Relaxed structures from a DFT study of N on Si's site near the interface of pseudomorphic Si0.75Ge0.25 on Si(001)

They can include metastable forms and reference structures, such as a clean host or a free molecule. Learned potentials proposed many of the starting structures, and made any amorphous part.

A periodic cell (Ge30NSi209, charge +1), relaxed in r2SCAN:
240
Lattice="12.174 0 0 0 12.174 0 0 0 32.9198" pbc="T T T"
Si 7.935 0.616 0.667
Si 11.574 1.872 0.67
Si 3.046 3.048 0.691
Si 6.691 4.311 0.679
Ge 10.347 5.495 0.693
Si 1.84 6.697 0.698
Si 5.483 7.939 0.691
Ge 9.137 9.145 0.704
Ge 0.643 10.321 0.679
Si 4.292 11.573 0.692
Ge 0.02 0.041 2.071
Si 3.671 1.226 2.059
Ge 7.316 2.458 2.066
Si 10.969 3.648 2.087
Si 2.412 4.861 2.051
Si 6.114 6.126 2.051
Si 9.759 7.321 2.113
Si 1.238 8.492 2.1
Si 4.868 9.75 2.076
Si 8.485 10.993 2.073
Si 5.477 1.806 3.448
Si 0.606 4.283 3.448
Ge 4.256 5.505 3.432
Si 7.92 6.721 3.435
Si 1.874 0.618 3.452
Si 9.168 3.038 3.466
Si 11.59 7.902 3.471
Si 3.05 9.144 3.458
Si 6.682 10.364 3.451
Ge 10.318 11.577 3.486
Si 6.091 0.011 4.833
Ge 8.534 4.884 4.849
Si 3.615 7.326 4.838
Si 7.301 8.527 4.789
Si 10.977 9.718 4.825
Si 2.469 10.981 4.818
Si 9.723 1.25 4.886
Ge 1.212 2.44 4.858
Ge 4.872 3.632 4.869
Si 0.008 6.083 4.853
Si 7.891 0.642 6.22
Si 10.385 5.466 6.25
Si 1.827 6.685 6.224
Ge 5.485 7.887 6.203
Ge 9.14 9.085 6.203
Ge 0.625 10.37 6.221
Si 4.265 11.618 6.198
Si 11.539 1.827 6.265
Si 3.033 3.051 6.278
Si 6.71 4.254 6.26
Si 12.172 0.029 7.643
Si 3.654 1.226 7.62
Si 7.303 2.439 7.622
Si 10.957 3.65 7.639
Si 2.429 4.877 7.624
Si 6.079 6.053 7.625
Si 9.721 7.25 7.62
Si 1.207 8.499 7.585
Ge 4.88 9.787 7.601
Ge 8.536 10.977 7.618
Si 1.831 0.627 8.994
Si 5.476 1.849 8.983
Si 9.126 3.026 9.001
Si 0.614 4.262 9.004
Si 4.262 5.439 8.992
Si 7.904 6.643 8.979
Ge 11.555 7.911 9.007
Ge 3.006 9.139 9.003
Si 6.709 10.349 9.007
Si 10.374 11.572 9.027
Ge 6.111 0.022 10.384
Si 9.725 1.208 10.377
Si 1.246 2.448 10.368
Si 4.863 3.638 10.39
Si 8.482 4.837 10.363
Si 0.021 6.069 10.391
Ge 3.652 7.261 10.412
Ge 7.305 8.493 10.385
Si 10.946 9.756 10.416
Si 2.373 10.981 10.379
Ge 10.317 5.497 11.745
Si 7.945 0.619 11.799
Ge 11.582 1.791 11.756
Si 3.041 3.044 11.769
Si 6.684 4.243 11.765
Si 1.806 6.66 11.801
Si 5.49 7.855 11.806
Si 9.129 9.148 11.785
Si 0.602 10.333 11.775
Ge 4.216 11.568 11.77
Si 7.313 2.442 13.148
Si 9.687 7.324 13.149
Si 1.229 8.512 13.131
Si 3.603 1.228 13.161
Ge 10.943 3.65 13.196
Si 2.438 4.85 13.165
Si 6.078 6.04 13.177
Ge 4.865 9.696 13.188
Si 8.515 10.957 13.162
Si 0.001 12.126 13.171
Si 1.819 0.559 14.532
Ge 5.465 1.815 14.546
Si 0.639 4.238 14.541
Si 7.895 6.687 14.538
Ge 11.546 7.928 14.517
Si 10.343 11.54 14.523
Si 9.082 3.061 14.566
Si 4.25 5.444 14.559
Si 3.01 9.084 14.564
Si 6.715 10.341 14.56
Ge 9.713 1.199 15.927
Ge 1.222 2.399 15.942
Si 8.48 4.884 15.938
Ge 0.005 6.057 15.94
Si 3.642 7.271 15.923
Si 7.287 8.503 15.912
Si 10.937 9.755 15.927
Si 2.417 10.921 15.912
Si 6.061 12.128 15.937
Si 4.845 3.641 15.969
Si 7.864 0.582 17.307
Si 11.554 1.796 17.335
Si 6.663 4.274 17.321
Si 10.317 5.445 17.307
Si 1.851 6.669 17.326
Si 5.464 7.9 17.29
Si 9.118 9.115 17.276
Si 0.596 10.331 17.288
Si 4.23 11.531 17.294
Si 3.051 2.996 17.367
Si 9.697 7.293 18.644
Si 8.482 10.918 18.645
Si 3.612 1.129 18.727
Si 7.277 2.422 18.651
Si 10.928 3.624 18.668
Si 2.424 4.841 18.697
Si 6.02 6.095 18.701
Si 1.216 8.507 18.653
Si 4.838 9.715 18.657
Si 0.003 12.136 18.684
Si 5.456 1.825 20.016
Si 9.108 3 20.02
Si 0.589 4.2 20.023
Si 7.888 6.683 20.026
Si 11.568 7.866 20.003
Si 3.03 9.102 20.046
Si 6.67 10.338 20.015
Si 10.334 11.541 20.01
Si 1.792 0.473 20.149
Si 4.187 5.506 20.113
Si 10.82 9.656 21.282
Si 6.098 0.016 21.357
Si 9.746 1.181 21.388
Si 1.208 2.379 21.395
Si 4.837 3.646 21.388
Si 8.476 4.827 21.358
Si 12.113 6.022 21.358
Si 7.25 8.509 21.366
Si 3.51 7.34 21.507
Si 2.394 10.766 21.573
Si 7.918 0.592 22.736
Si 2.998 3.099 22.741
Si 6.663 4.253 22.736
Si 10.309 5.372 22.709
Si 9.108 9.092 22.744
Si 4.294 11.608 22.729
Si 11.62 1.642 22.756
Si 5.432 7.945 22.765
Si 1.539 6.844 22.86
Si 1.337 9.821 23.613
N 0.661 8.156 23.751
Si 9.704 7.224 24.048
Si 3.641 1.262 24.092
Si 7.304 2.431 24.087
Si 10.977 3.538 24.078
Si 2.36 4.957 24.091
Si 6.06 6.098 24.083
Si 4.978 9.837 24.102
Si 8.572 10.958 24.094
Si 0.108 11.921 24.138
Si 11.682 7.87 25.125
Si 3.062 9.418 25.34
Si 5.475 1.856 25.448
Si 9.135 3.023 25.442
Si 0.592 4.243 25.448
Si 4.214 5.537 25.427
Si 7.893 6.685 25.442
Si 1.846 0.649 25.483
Si 6.775 10.387 25.476
Si 10.394 11.545 25.462
Si 0.022 6.141 26.698
Si 3.576 7.442 26.666
Si 11.076 9.664 26.67
Si 6.114 0.04 26.814
Si 9.766 1.214 26.805
Si 1.221 2.463 26.823
Si 4.857 3.702 26.786
Si 8.526 4.866 26.79
Si 7.335 8.529 26.797
Si 2.508 11.068 26.874
Si 6.692 4.28 28.149
Si 10.369 5.523 28.099
Si 1.83 6.746 28.094
Si 5.441 7.965 28.084
Si 9.221 9.107 28.092
Si 0.646 10.358 28.126
Si 7.942 0.627 28.168
Si 11.578 1.842 28.171
Si 3.06 3.074 28.165
Si 4.324 11.625 28.222
Si 0.019 0.002 29.503
Si 7.312 2.458 29.519
Si 10.976 3.698 29.493
Si 2.443 4.924 29.483
Si 6.058 6.129 29.47
Si 9.755 7.31 29.502
Si 1.235 8.543 29.501
Si 4.897 9.753 29.516
Si 8.576 10.945 29.474
Si 3.678 1.271 29.552
Si 7.898 6.724 30.838
Si 1.841 0.622 30.876
Si 5.503 1.859 30.909
Si 9.144 3.08 30.861
Si 0.63 4.297 30.857
Si 4.262 5.508 30.868
Si 11.581 7.924 30.858
Si 3.068 9.14 30.87
Si 6.74 10.35 30.855
Si 10.371 11.583 30.866
Si 6.115 0.003 32.231
Si 9.756 1.243 32.226
Si 1.228 2.461 32.225
Si 8.493 4.896 32.209
Si 0.029 6.116 32.231
Si 7.294 8.527 32.228
Si 10.966 9.748 32.208
Si 2.486 10.973 32.225
Si 4.867 3.688 32.252
Si 3.659 7.322 32.253

A periodic cell (Ge30NSi209, charge +1), relaxed in r2SCAN:
240
Lattice="12.174 0 0 0 12.174 0 0 0 32.9198" pbc="T T T"
Si 7.904 0.609 0.662
Si 11.548 1.861 0.682
Si 3.022 3.043 0.699
Si 6.664 4.29 0.665
Ge 10.31 5.485 0.683
Si 1.809 6.69 0.696
Si 5.455 7.929 0.69
Ge 9.102 9.137 0.695
Ge 0.612 10.314 0.684
Si 4.255 11.569 0.707
Si 6.09 6.111 2.041
Ge -0.001 0.034 2.081
Si 3.645 1.224 2.07
Ge 7.295 2.451 2.066
Si 10.944 3.647 2.087
Si 2.39 4.86 2.054
Si 9.735 7.314 2.106
Si 1.216 8.485 2.101
Si 4.847 9.741 2.078
Si 8.462 10.988 2.068
Si 0.585 4.279 3.449
Ge 4.239 5.498 3.432
Si 7.899 6.708 3.427
Si 6.664 10.357 3.45
Si 1.854 0.613 3.462
Si 5.459 1.801 3.452
Si 9.149 3.031 3.467
Si 11.568 7.894 3.468
Si 3.031 9.136 3.459
Ge 10.296 11.568 3.488
Si 6.081 0.005 4.833
Ge 8.523 4.88 4.849
Si 3.605 7.321 4.838
Si 7.288 8.518 4.784
Si 10.964 9.71 4.824
Si 2.458 10.975 4.821
Si 9.711 1.245 4.887
Ge 1.198 2.439 4.862
Ge 4.861 3.628 4.872
Si 12.169 6.079 4.854
Si 7.882 0.638 6.222
Si 1.818 6.68 6.224
Ge 5.477 7.883 6.204
Ge 9.13 9.076 6.201
Ge 0.615 10.364 6.221
Si 4.258 11.612 6.199
Si 11.529 1.822 6.268
Si 3.024 3.048 6.281
Si 6.701 4.251 6.263
Si 10.376 5.461 6.251
Si 12.171 0.024 7.643
Si 3.654 1.223 7.619
Si 7.301 2.437 7.622
Si 10.955 3.647 7.641
Si 2.427 4.875 7.627
Si 6.079 6.053 7.628
Si 9.719 7.246 7.621
Si 1.207 8.496 7.585
Ge 4.88 9.784 7.602
Ge 8.534 10.972 7.615
Si 1.836 0.622 8.992
Si 5.477 1.848 8.985
Si 9.126 3.025 9.002
Si 0.614 4.259 9.006
Si 4.263 5.439 8.995
Si 7.905 6.644 8.983
Ge 11.556 7.908 9.006
Ge 3.008 9.136 9.005
Si 6.711 10.347 9.008
Si 10.375 11.568 9.026
Ge 6.12 0.021 10.384
Si 9.734 1.206 10.374
Si 1.259 2.444 10.364
Si 4.871 3.639 10.391
Si 8.489 4.838 10.364
Si 0.028 6.069 10.391
Ge 3.663 7.262 10.417
Ge 7.317 8.498 10.39
Si 10.954 9.755 10.416
Si 2.383 10.979 10.38
Ge 11.599 1.785 11.749
Ge 10.326 5.499 11.746
Si 7.957 0.619 11.799
Si 3.053 3.041 11.77
Si 6.694 4.247 11.768
Si 1.815 6.661 11.801
Si 5.504 7.861 11.811
Si 9.144 9.154 11.793
Si 0.613 10.331 11.775
Ge 4.23 11.565 11.773
Si 7.332 2.444 13.145
Si 1.247 8.513 13.133
Si 3.623 1.226 13.162
Ge 10.97 3.647 13.181
Si 2.455 4.851 13.161
Si 6.101 6.048 13.181
Si 9.704 7.328 13.153
Ge 4.891 9.702 13.199
Si 8.54 10.967 13.173
Si 0.018 12.124 13.17
Si 1.837 0.557 14.528
Ge 5.491 1.809 14.546
Si 9.116 3.059 14.549
Si 0.658 4.242 14.536
Si 7.919 6.692 14.548
Ge 11.564 7.933 14.521
Si 10.371 11.551 14.539
Si 4.269 5.452 14.551
Si 3.029 9.091 14.563
Si 6.746 10.346 14.573
Ge 9.745 1.22 15.939
Ge 1.237 2.398 15.931
Si 4.874 3.649 15.949
Si 8.543 4.875 15.919
Ge 0.033 6.061 15.939
Si 3.667 7.279 15.921
Si 7.332 8.514 15.932
Si 10.961 9.758 15.938
Si 2.441 10.927 15.915
Si 6.106 12.137 15.955
Si 7.918 0.573 17.333
Si 3.073 3.003 17.334
Si 6.727 4.244 17.269
Si 10.353 5.458 17.321
Si 1.874 6.686 17.323
Si 5.493 7.904 17.282
Si 9.16 9.114 17.309
Si 0.62 10.339 17.295
Si 4.26 11.534 17.29
Si 11.583 1.831 17.358
Si 6.134 6.069 18.62
Si 3.644 1.155 18.699
Si 7.32 2.425 18.656
Si 10.99 3.672 18.715
Si 2.457 4.844 18.665
Si 9.787 7.297 18.684
Si 1.236 8.516 18.669
Si 4.863 9.72 18.662
Si 8.555 10.926 18.694
Si 0.005 12.149 18.677
Si 5.495 1.792 20.011
Si 9.143 3.038 20.03
Si 4.325 5.418 19.962
Si 7.94 6.684 20.006
Si 3.05 9.099 20.049
Si 6.699 10.329 20.008
Si 1.802 0.521 20.083
Si 0.66 4.301 20.089
Si 11.615 7.908 20.072
Si 10.391 11.533 20.076
Si 3.754 7.233 21.303
Si 9.733 1.206 21.386
Si 1.223 2.407 21.378
Si 4.907 3.623 21.363
Si 8.567 4.883 21.385
Si 7.322 8.514 21.355
Si 6.08 12.144 21.375
Si 0.132 6.163 21.506
Si 11.006 9.711 21.477
Si 2.358 10.841 21.508
Si 7.895 0.598 22.734
Si 11.553 1.847 22.732
Si 3.081 2.966 22.701
Si 6.727 4.261 22.727
Si 10.403 5.526 22.747
Si 5.513 7.89 22.695
Si 9.108 9.142 22.726
Si 4.239 11.518 22.719
Si 2.104 6.679 22.838
Si 0.563 10.23 23.051
Si 4.61 9.627 24.038
Si 12.09 0.037 24.127
Si 3.65 1.169 24.084
Si 7.301 2.433 24.087
Si 10.963 3.679 24.093
Si 2.524 4.762 24.076
Si 6.127 6.094 24.083
Si 9.822 7.378 24.086
Si 8.405 10.932 24.097
N 0.849 9.083 24.43
Si 2.513 8.402 24.561
Si 11.711 8.201 25.319
Si 1.788 0.63 25.433
Si 5.466 1.817 25.436
Si 9.123 3.071 25.442
Si 0.636 4.304 25.415
Si 4.3 5.444 25.446
Si 7.965 6.734 25.435
Si 6.51 10.288 25.414
Si 10.241 11.6 25.467
Si 3.454 7.349 26.597
Si 0.028 6.231 26.671
Si 9.693 1.258 26.82
Si 1.201 2.486 26.814
Si 4.884 3.64 26.814
Si 8.511 4.898 26.791
Si 7.247 8.529 26.777
Si 10.89 9.801 26.823
Si 6.05 12.161 26.786
Si 2.355 11.082 26.882
Si 5.34 7.945 28.019
Si 10.368 5.555 28.07
Si 1.795 6.71 28.125
Si 7.869 0.62 28.159
Si 11.548 1.851 28.154
Si 3.04 3.06 28.159
Si 6.691 4.277 28.162
Si 9.066 9.149 28.155
Si 0.566 10.354 28.168
Si 4.241 11.569 28.16
Si 5.994 6.131 29.441
Si 12.158 0.042 29.532
Si 3.618 1.243 29.53
Si 7.278 2.45 29.524
Si 10.952 3.719 29.476
Si 2.414 4.897 29.504
Si 9.704 7.321 29.489
Si 1.195 8.529 29.514
Si 4.835 9.728 29.49
Si 8.488 10.979 29.522
Si 9.122 3.071 30.848
Si 7.846 6.717 30.814
Si 1.812 0.616 30.895
Si 5.46 1.834 30.89
Si 0.598 4.28 30.865
Si 4.232 5.497 30.871
Si 11.534 7.917 30.857
Si 3.028 9.131 30.873
Si 6.66 10.348 30.864
Si 10.326 11.581 30.873
Si 6.064 0 32.242
Si 9.732 1.249 32.232
Si 1.198 2.459 32.244
Si 4.829 3.669 32.242
Si 8.455 4.891 32.19
Si 12.168 6.11 32.228
Si 7.255 8.519 32.217
Si 10.935 9.746 32.21
Si 2.455 10.964 32.236
Si 3.627 7.313 32.253

A periodic cell (Ge30NSi209, net moment 1 μB), relaxed in r2SCAN:
240
Lattice="12.174 0 0 0 12.174 0 0 0 32.9198" pbc="T T T"
Si 7.923 0.582 0.673
Si 11.571 1.831 0.687
Si 3.047 3.011 0.702
Si 6.686 4.261 0.671
Ge 10.346 5.458 0.705
Si 1.835 6.667 0.702
Si 5.479 7.909 0.694
Ge 9.126 9.118 0.702
Ge 0.638 10.291 0.684
Si 4.288 11.543 0.695
Si 6.111 6.088 2.041
Ge 0.021 0.007 2.084
Si 3.673 1.195 2.069
Ge 7.319 2.427 2.073
Si 10.974 3.617 2.097
Si 2.415 4.833 2.055
Si 9.754 7.294 2.112
Si 1.236 8.464 2.103
Si 4.866 9.722 2.079
Si 8.48 10.964 2.078
Ge 4.254 5.487 3.433
Si 7.912 6.697 3.43
Si 1.873 0.598 3.461
Si 5.477 1.788 3.456
Si 9.168 3.018 3.472
Si 0.608 4.264 3.454
Si 11.583 7.884 3.471
Si 3.046 9.126 3.461
Si 6.677 10.344 3.456
Ge 10.311 11.557 3.493
Si 3.617 7.311 4.838
Si 7.299 8.507 4.787
Si 10.976 9.701 4.828
Si 2.471 10.965 4.824
Si 6.093 12.169 4.838
Si 9.725 1.235 4.891
Ge 1.216 2.425 4.864
Ge 4.874 3.619 4.873
Ge 8.536 4.869 4.85
Si 0.008 6.069 4.854
Si 7.89 0.638 6.224
Si 1.824 6.681 6.224
Ge 5.482 7.883 6.206
Ge 9.136 9.077 6.203
Ge 0.621 10.365 6.223
Si 4.264 11.613 6.203
Si 11.538 1.822 6.269
Si 3.033 3.048 6.283
Si 6.709 4.251 6.263
Si 10.383 5.463 6.251
Si 0 0.027 7.646
Si 3.657 1.225 7.623
Si 7.305 2.439 7.624
Si 10.959 3.65 7.64
Si 2.43 4.877 7.626
Si 6.082 6.054 7.628
Si 9.723 7.249 7.622
Si 1.21 8.499 7.587
Ge 4.884 9.786 7.604
Ge 8.539 10.975 7.617
Si 1.831 0.636 8.997
Si 5.476 1.86 8.986
Si 9.125 3.036 9.003
Si 0.611 4.272 9.005
Si 4.261 5.451 8.992
Si 7.904 6.656 8.982
Ge 11.554 7.922 9.007
Ge 3.005 9.151 9.005
Si 6.71 10.362 9.008
Si 10.374 11.581 9.03
Ge 6.115 0.035 10.386
Si 9.728 1.22 10.378
Si 1.246 2.462 10.368
Si 4.864 3.653 10.389
Si 8.484 4.852 10.363
Si 0.022 6.084 10.391
Ge 3.658 7.277 10.413
Ge 7.315 8.514 10.386
Si 10.951 9.769 10.419
Si 2.377 10.994 10.383
Ge 10.315 5.523 11.745
Si 7.946 0.642 11.801
Ge 11.582 1.814 11.76
Si 3.039 3.069 11.766
Si 6.683 4.27 11.763
Si 1.805 6.688 11.798
Si 5.496 7.888 11.801
Si 9.135 9.176 11.793
Si 0.603 10.358 11.78
Ge 4.218 11.593 11.774
Si 7.314 2.47 13.142
Si 1.235 8.54 13.135
Si 3.604 1.258 13.158
Ge 10.944 3.679 13.194
Si 2.441 4.881 13.157
Si 6.091 6.079 13.168
Si 9.693 7.351 13.155
Ge 4.877 9.726 13.192
Si 8.528 10.99 13.173
Si 0.006 12.153 13.177
Si 1.822 0.598 14.535
Ge 5.463 1.854 14.54
Si 0.639 4.282 14.533
Si 4.256 5.502 14.535
Si 7.898 6.72 14.545
Ge 11.548 7.966 14.522
Si 10.35 11.586 14.542
Si 9.076 3.101 14.561
Si 3.015 9.126 14.562
Si 6.725 10.375 14.566
Si 6.072 -0.001 15.931
Ge 9.717 1.261 15.937
Ge 1.225 2.449 15.933
Si 4.861 3.711 15.934
Si 8.491 4.915 15.944
Ge 0.011 6.095 15.944
Si 3.649 7.316 15.92
Si 7.306 8.54 15.924
Si 10.94 9.793 15.938
Si 2.427 10.963 15.914
Si 7.864 0.628 17.308
Si 11.559 1.886 17.346
Si 3.067 3.095 17.315
Si 6.662 4.313 17.32
Si 10.319 5.493 17.314
Si 1.853 6.73 17.323
Si 5.47 7.939 17.286
Si 9.125 9.152 17.295
Si 0.601 10.383 17.289
Si 4.244 11.575 17.29
Si 3.66 1.249 18.642
Si 8.495 10.978 18.648
Si 12.166 0.034 18.654
Si 7.285 2.467 18.659
Si 10.963 3.717 18.719
Si 2.434 4.908 18.691
Si 6.037 6.136 18.701
Si 9.736 7.327 18.666
Si 1.213 8.558 18.665
Si 4.855 9.752 18.663
Si 1.821 0.668 19.992
Si 5.468 1.85 20.028
Si 9.115 3.066 20.022
Si 7.901 6.72 20.02
Si 11.565 7.94 20.031
Si 3.03 9.158 20.04
Si 6.686 10.36 20.022
Si 10.326 11.603 19.992
Si 0.628 4.362 20.095
Si 4.2 5.542 20.104
Si 10.928 9.779 21.344
Si 2.428 11.015 21.346
Si 6.07 0.009 21.383
Si 9.722 1.235 21.373
Si 1.213 2.475 21.379
Si 4.86 3.679 21.392
Si 8.513 4.89 21.377
Si 7.307 8.537 21.386
Si 0.041 6.21 21.506
Si 3.559 7.379 21.511
Si 0.556 10.494 22.622
Si 7.903 0.604 22.735
Si 11.551 1.86 22.718
Si 3.036 3.067 22.743
Si 6.7 4.268 22.742
Si 10.346 5.494 22.73
Si 5.485 7.919 22.74
Si 9.145 9.137 22.734
Si 4.236 11.566 22.736
Si 1.767 6.892 23.071
Si 12.135 0.031 24.075
Si 3.633 1.22 24.095
Si 7.305 2.43 24.093
Si 10.967 3.673 24.094
Si 2.456 4.888 24.126
Si 6.146 6.104 24.103
Si 9.905 7.351 24.084
Si 4.712 9.677 24.083
Si 8.467 10.933 24.092
N 1.37 8.071 24.428
Si 11.935 7.881 25.308
Si 2.771 8.884 25.306
Si 1.804 0.568 25.437
Si 5.477 1.799 25.445
Si 9.144 3.026 25.444
Si 8.025 6.712 25.437
Si 6.602 10.295 25.433
Si 10.329 11.533 25.433
Si 0.637 4.222 25.467
Si 4.316 5.45 25.466
Si 11.076 9.676 26.694
Si 2.371 10.826 26.694
Si 9.743 1.188 26.803
Si 1.224 2.387 26.816
Si 4.89 3.616 26.815
Si 8.544 4.856 26.8
Si 0.045 6.064 26.8
Si 3.648 7.266 26.793
Si 7.322 8.501 26.787
Si 6.073 12.134 26.793
Si 7.91 0.573 28.149
Si 10.37 5.465 28.15
Si 5.489 7.887 28.137
Si 9.204 9.09 28.08
Si 4.221 11.475 28.086
Si 11.567 1.799 28.171
Si 3.055 3.007 28.164
Si 6.715 4.235 28.162
Si 1.853 6.647 28.183
Si 0.614 10.326 28.162
Si 3.645 1.148 29.483
Si 7.312 2.4 29.517
Si 10.97 3.636 29.523
Si 2.452 4.827 29.54
Si 6.082 6.059 29.51
Si 9.749 7.285 29.5
Si 1.234 8.494 29.516
Si 4.88 9.704 29.495
Si 8.568 10.915 29.475
Si 0.011 12.15 29.525
Si 6.72 10.318 30.84
Si 1.837 0.58 30.883
Si 5.473 1.779 30.86
Si 9.135 3.019 30.877
Si 0.622 4.235 30.892
Si 4.271 5.449 30.895
Si 7.911 6.681 30.858
Si 11.574 7.887 30.866
Si 3.066 9.098 30.875
Si 10.359 11.546 30.874
Si 9.753 1.197 32.246
Si 1.23 2.408 32.25
Si 4.865 3.611 32.242
Si 8.502 4.849 32.219
Si 0.024 6.076 32.238
Si 7.284 8.496 32.222
Si 10.963 9.713 32.213
Si 2.485 10.933 32.23
Si 6.109 12.138 32.226
Si 3.659 7.279 32.258
